Computed values

W3MoS2Te6 (Pmm2), Nb substituting for W (site 3 of 3), 1 in 6; optB88-vdW (remark: doubtful: it includes the strain energy of another functional's geometry); substitution energy: -1.16 eV
TaNbMo6 (P4/mmm), Cr on the Nb site, 1 out of 4; DFT (r2SCAN); substitution energy: 1.04 eV
Fe13Ge3 (Pm-3m), Li on the Ge site, 1 out of 6; DFT (PBEsol); substitution energy: 1.75 eV
Zr3Ag3S8 (R-3m), Hf substituting for Zr, 1 in 6; DFT (PBEsol); substitution energy: 0.00 eV